First-principles data

PBEsol predicts that Zn6S2SeTe3 [P3m1] has a formation energy per atom of -0.53 eV/atom.
HSE06 gives Pd3Na2Se4 [Fmmm] a formation energy per atom of -0.75 eV/atom.
r²SCAN gives ZrTaN2 [Pmc2_1] a formation energy per atom of -1.20 eV/atom.
PET-MAD-S 1.6 (machine-learned potential) predicts that ordered InP0.75As0.25 [P3m1] has a formation energy per atom of -0.37 eV/atom.
PET-OMat-S (machine-learned potential) predicts that BaMg2AgIn [I4mm] has a formation energy per atom of -0.26 eV/atom.
RPA@r2SCAN gives Ga2BN2Sb [Cm] (remark: doubtful: it includes the strain energy of another functional's geometry) a formation energy per atom of -0.20 eV/atom.
r²SCAN gives CsTlIn2Cl4 [P2/m] a formation energy per atom of -1.29 eV/atom.
PBEsol predicts that Bi2Ba3Se6 [R-3m] (remark: doubtful: it includes the strain energy of another functional's geometry) has a formation energy per atom of -1.24 eV/atom.